Computed values

Crystal	Symmetry	Case	Method	Remark	Result
TiIrSi	Pnma	neutral Ti-on-Ir antisite, 24-atom cell, from the pure elements	PBEsol	-	formation energy 1.44 eV
rhombohedral RuScSr2O6	R-3	Sc(Sr) (q = 0), 30-atom cell, from the pure elements	HSE06	not the ground state; doubtful: it includes the strain energy of another functional's geometry	formation energy -0.52 eV
rhombohedral TaS2	R-3m	Pb(Ta), 1 in 8	GAM	-	density of states within about 0.4 eV of the Fermi level 0.470 states/eV per atom
tetragonal MoTi2ZrGe2	P4mm	-	PET-MAD-S 1.6 (machine-learned potential)	-	volume 16.7 Å³ per atom
orthorhombic RuTaSi(010) slab	Pnma	7.7 Å film	PET-MAD-S 1.6 (machine-learned potential)	-	surface energy 3.04 J/m²
monoclinic Zn2Mg2Se3Te(010) slab	Cm	8.3 Å film	HSE06	-	theoretical smallest direct gap 3.164 eV
purple plague (Al2Au)	-	Cd(Au), 1 in 8	WC	doubtful: it includes the strain energy of another functional's geometry	substitution energy 2.03 eV
IrBiSe	P213	Te substituting for Bi, 1 in 8	r2SCAN+rVV10	-	theoretical widest gap near the Fermi level 0.699 eV; theoretical gap between filled and empty levels 0.000 eV
Ni5Mn	-	slab model of the (10-10) surface, about 7 Å thick ({11-20} on the underlying hexagonal axes), with Pd for the outermost Ni	r2SCAN	-	density of states within about 0.2 eV of the Fermi level 0.881 states/eV per atom; spin polarisation near the Fermi level -74.28 %; largest spin moment on one atom 3.806 μB
Ni2SiO4 spinel	-	Ag(Si), 1 in 4	r2SCAN+rVV10	-	substitution energy 9.29 eV
hexagonal Ti4PbZnN2	P-6m2	O(N), 25% O	r2SCAN+rVV10	-	density of states within about 0.4 eV of the Fermi level 0.597 states/eV per atom
monoclinic Ga2Cu2SeTe3	Cm	-	r2SCAN	-	mean distance from Ga to its 4 nearest neighbours 2.608 Å
orthorhombic AlGa2AsP2	C222_1	-	PBEsol	-	volume 21.0 Å³ per atom
cubic GaCoRhNb(110) slab	F-43m	8.6 Å film	PBEsol+DMFT	-	largest lasting moment of a d shell in the paramagnet 0.531 μB; largest instantaneous moment of a d shell 1.733 μB; mass enhancement of the quasiparticles 1.438
Sc2SnN	P63/mmc	neutral N interstitial, 32-atom cell, from the pure elements	r2SCAN	-	formation energy -0.21 eV
trigonal Zn4SSe3	P3m1	-	PET-OMat-S (machine-learned potential)	-	volume 22.8 Å³ per atom
tetragonal Pd2W3V	P4mm	-	PBEsol	-	bulk modulus 266 GPa
tetragonal ZnIrMg4	I4/mcm	Co(Ir), 1 in 8	PBEsol	-	density of states within about 0.4 eV of the Fermi level 0.426 states/eV per atom
orthorhombic CuLaO3	Imma	V(O) (q = 0) (5-fold site), 40-atom cell	HSE12s	-	density of states within about 0.4 eV of the Fermi level 0.103 states/eV per atom
CrPS3Te	-	isolated sheet	LDA	-	electron affinity 5.49 eV
Y3Zn2Al3	Cmcm	-	vdW-DF-cx	-	density of states within about 0.4 eV of the Fermi level 0.701 states/eV per atom
monoclinic PtRu	C2/m	Pd(Pt), 1 in 18	PBEsol	-	density of states within about 0.4 eV of the Fermi level 1.011 states/eV per atom
orthorhombic Ga4CuPt3Y2	C222	Hf(Y), 1 in 6	PET-OMAD-S (machine-learned potential)	doubtful: it relaxed to a cell whose proportions differ from the given one's by over 8%	substitution energy 1.23 eV
monoclinic Al6Ti(100) slab	C2/m	4.7 Å film	TM	doubtful: it includes the strain energy of another functional's geometry	surface energy 1.28 J/m²
hexagonal Al3IrMg2(10-10) slab	P6_3/mmc	4.5 Å film	MS-PBEl	-	work function 3.78 eV
monoclinic Zr2N2O	C2/m	V(Zr) (q = 0) (5-fold site), 30-atom cell	r2SCAN+rVV10	-	theoretical widest gap near the Fermi level 1.132 eV; theoretical gap between filled and empty levels 0.512 eV
rhombohedral TlY3	R-3m	Hg(Tl), under +0.75% of biaxial strain in the (111) plane, 1 in 9	MACE-MPA-0 (machine-learned potential)	-	substitution energy 0.11 eV
monoclinic PtNi	P2/m	-	PBEsol	-	volume 12.9 Å³ per atom
rhombohedral AlZr2C	R-3m	Zr(Al) (q = 0), 28-atom cell, from the pure elements	r2SCAN	-	formation energy 1.10 eV
tetragonal Sn2Ru(100) slab	I4/mcm	15.9 Å film	r2SCAN	-	surface energy 1.15 J/m²
hexagonal Au2Pd3Sr	P6/mmm	Au(Pd) (q = 0), 36-atom cell	HSE06	-	density of states within about 0.4 eV of the Fermi level 0.305 states/eV per atom
Sn2CuAuPd	-	slab model of the (11-20) surface, about 9 Å thick (on the ordered crystal's own axes), with In for the outermost Sn	PBEsol	-	mean distance to the nearest neighbour 2.664 Å; height between the outermost atoms 7.346 Å; distance from a replaced site to the nearest atom of the rest of the film 2.647 Å